Computed values

Task: estimate the SG4 result for a sheet of SnBiSbTe4 (P2/m) (1 layer).
Answer: theoretical E_gap 0.60 eV

Task: estimate the r²SCAN+D3(BJ) result for a S-on-P substitution (S_P) (7-fold site) in hexagonal Sc₂Ru₁₂P₇ (P6̄) (1 in 14).
Answer: substitution energy 0.84 eV

Task: estimate the r²SCAN+D3(BJ)+SOC result for a neutral Ba vacancy (V_Ba) in hexagonal BaIr (P6₃/mmc) (32-atom cell, Ba-rich) (remark: doubtful: it includes the strain energy of another functional's geometry).
Answer: defect formation energy 3.45 eV

Task: estimate the DFT (PBEsol) result for a (110)-oriented surface of tetragonal HfTiCoIn (P4mm) (6.3 Å film).
Answer: mean nearest-neighbour (NN) spacing 2.603 Å, film thickness t from the outermost nuclear positions 4.491 Å and shortest interatomic distance 2.388 Å